With r²SCAN, we obtain for Li3Ca2SbO6 (C2/m) a shear elastic modulus of 46 GPa and a modulus of elasticity in tension of 116 GPa. With r2SCAN+U, we obtain for orthorhombic CuFeHf$_2$O$_6$ (Pca2$_1$) a magnetization M of 0.00 μB per atom. Calculations on orthorhombic C$_7$HN(010) surface (Pnma) with r²SCAN yield an ionisation energy of 4.82 eV. With r2SCAN+U, we obtain for tetragonal Cs$_{13}$Fe$_{17}$O$_{32}$ (I-4) a density ρ of 4.74 g/cm^3 and an E$_{compound}$ − E$_{competing}$ phases of 64 meV atom⁻¹.